formula	symmetry	case	functional	remark	result
eta-Ti3N2(11-20)	-	7.5 Å thick film	r²SCAN	-	theoretical electronic band gap 0.0 eV
MoSi2-type Au2Al	I4/mmm	-	HSE03	-	N(E) within ~0.4 eV of E_F 0.204 states/eV per atom
Zr2Te(100)	C2/m	15.2 Å thick film	r²SCAN	-	N(E) within ~0.2 eV of E_F 0.843 states/eV per atom
D019 WIr3	P6_3/mmc	Pt(W), substituted fraction x = 1/6	r²SCAN	-	ΔE_sub 2.1 eV
NaLiSn2Br6	R3	-	GGA-PBEsol	-	unit cell dimension a 7.329 Å; c 19.55 Å
Ge3Si	R3m	As substituting for Ge (site 4 of 12), 1 in 36	GGA-PBEsol	doubtful: it relaxed to a cell whose proportions differ from the given one's by over 8%	theoretical gap between the highest occupied and lowest unoccupied levels 0.000 eV
A15 Nb3Al	Pm-3n	Sb(Al), substituted fraction x = 1/8	r²SCAN	-	ΔE_sub -0.4 eV
B2 PdAl	Pm-3m	Li substituting for Al, 1 in 16	r2SCAN+rVV10	doubtful	ΔE_sub 0.1 eV
NbW2MoTe8	P3m1	neutral Mo-on-W antisite (site 1 of 2), 36-atom cell, from the pure elements	r2SCAN+rVV10	-	formation energy -0.7 eV
Ba3SrTa2O9	P-3m1	-	LC-ωPBE	-	theoretical largest energy gap near the Fermi level 10.46 eV; theoretical gap between the highest occupied and lowest unoccupied levels 10.46 eV
RhAl8	I4/mmm	(100) surface, 16.8 Å film	r2SCAN+SOC	-	γ_surf 1.1 J m-2
BaLaPd2As2	P-3m1	neutral O(i), 24-site supercell	r²SCAN	-	N(E) within ~0.4 eV of E_F 0.287 states/eV per atom